r²SCAN predicts that V2Pd3Au3 (space group Fmmm) has a total magnetic moment per atom of 0.66 Bohr magnetons per atom.
HSE predicts that FeCo2Pb (space group Fm-3m) (at the lattice parameters of FeCo2Ga) has a total magnetic moment per atom of 1.50 Bohr magnetons per atom.
HSE12s gives TiFe6Ge4Si2 (space group P6/mmm) a total magnetic moment per atom of 0.05 Bohr magnetons per atom.
LAK predicts that MnFe5Co2 (space group I4/mmm) has a total magnetic moment per atom of 2.48 Bohr magnetons per atom.
GGA-PBEsol gives Mn5CoSn6 (space group Immm) a total magnetic moment per atom of 0.93 Bohr magnetons per atom.
MS-B86bl predicts that TbPdC2 (space group Amm2) has a total magnetic moment per atom of 1.47 Bohr magnetons per atom.
HSE gives NpRh2Ge2 (space group I4/mmm) a total magnetic moment per atom of 0.86 Bohr magnetons per atom.
OFR2 predicts that Sr2CoIn2O6 (space group C2/m) has a total magnetic moment per atom of 0.27 Bohr magnetons per atom.
DFT-LDA gives NpGa3 (space group Pm-3m) a total magnetic moment per atom of 0.00 Bohr magnetons per atom.
r²SCAN gives Ni7Sb (space group Fm-3m) a total magnetic moment per atom of 0.41 Bohr magnetons per atom.
HSE12s gives H4MnO2F2 (space group C2/m) a total magnetic moment per atom of 0.56 Bohr magnetons per atom.
r²SCAN predicts that antiperovskite Fe3CuN has a total magnetic moment per atom of 1.60 Bohr magnetons per atom.